First-principles data

tetragonal YZrZnCd (space group I4/mmm, #139) by PET-MAD-S 1.6 (machine-learned potential) → bulk modulus B 74 GPa
rhombohedral Cu2InN (space group R-3m, #166) by PBEsol → bulk modulus B 105 GPa
monoclinic Zr3Pt6Fe2Co (space group C2/m, #12) by PBEsol → bulk modulus B 224 GPa
Ca2AlGaTa2O10 (space group C2) by MACE-MPA-0 (machine-learned potential) (remark: doubtful: the cell is unstable against strain in DFT) → bulk modulus B 100 GPa
monoclinic ZrTiHfS6 (space group Cm, #8) by MACE-MPA-0+D3(BJ) (machine-learned potential) → bulk modulus B 45 GPa
monoclinic ordered Cs0.2K0.8F (space group C2/m, #12) by PET-MAD-S 1.6+D3(BJ) (machine-learned potential) → bulk modulus B 34 GPa
Mg3ZnZr4Bi4 (space group I4mm) by PBEsol → bulk modulus B 65 GPa
SiSe2O6 (space group P21/c) by PBEsol → bulk modulus B 48 GPa
monoclinic SrRuCdH6 (space group Cm, #8) by PBEsol (remark: doubtful: it relaxed to a cell whose proportions differ from the given one's by over 8%) → bulk modulus B 41 GPa
rhombohedral CsNa2InCl6 (space group R3, #146) by PBEsol → bulk modulus B 15 GPa
tetragonal Mg3Sc2Ru (space group P4/mmm, #123) by PBEsol → bulk modulus B 58 GPa
cubic HfTa3CN3 (space group Pm-3m, #221) by PET-OMAD-S (machine-learned potential) → bulk modulus B 305 GPa
cubic perovskite BaNbO3 by LDA → bulk modulus B 200 GPa
In2SrF4 (space group I4/mmm) by vdW-DF-cx → bulk modulus B 29 GPa
rhombohedral CdInPTe (space group R3m, #160) by PBEsol → bulk modulus B 51 GPa
triclinic AgAlP2Se5S (space group P1, #1) by SevenNet-0+D3(BJ) (machine-learned potential) → bulk modulus B 25 GPa
rhombohedral LaHCl2 (space group R3m, #160) by PET-MAD-S 1.6+D3(BJ) (machine-learned potential) → bulk modulus B 24 GPa
cubic ZrRuNiMg (space group F-43m, #216) by HSE06 → bulk modulus B 150 GPa
cubic YPt4In (space group F-43m, #216) by PET-OMat-S (machine-learned potential) → bulk modulus B 158 GPa
orthorhombic TaTi3Mo4 (space group Pmmm, #47) by PET-OMat-S (machine-learned potential) → bulk modulus B 179 GPa
orthorhombic TaS2F (space group Imma, #74) by SevenNet-0 (machine-learned potential) → bulk modulus B 88 GPa
tetragonal LaTi2SnC (space group P4/mmm, #123) by PBEsol → bulk modulus B 106 GPa
cubic MgZrRhZn (space group F-43m, #216) by PET-OMat-S (machine-learned potential) → bulk modulus B 111 GPa
cubic CoSnSb (space group F-43m, #216) by PET-OMat-S (machine-learned potential) → bulk modulus B 87 GPa
Zn4SeS2Te (space group Pmm2) by BEEF-vdW (remark: doubtful: it relaxed to a cell whose proportions differ from the given one's by over 8%) → bulk modulus B 14 GPa
orthorhombic K2AuBrCl3 (space group Amm2, #38) by HSE06 → bulk modulus B 12 GPa
monoclinic YLu3Sb2Se2 (space group Cm, #8) by SevenNet-0 (machine-learned potential) → bulk modulus B 77 GPa
cubic ZnIr2Se4 (space group Fd-3m, #227) by PBEsol → bulk modulus B 99 GPa
tetragonal Cu3Sc3SiSe8 (space group P-4, #81) by PBEsol → bulk modulus B 51 GPa
Cs2NaNbSe4 (space group I-42m) by SevenNet-0 (machine-learned potential) → bulk modulus B 14 GPa
tetragonal CuGaZn (space group P4/nmm, #129) by PET-MAD-S 1.6 (machine-learned potential) → bulk modulus B 83 GPa
Mo4C3 (space group Cmmm) by PBEsol → bulk modulus B 339 GPa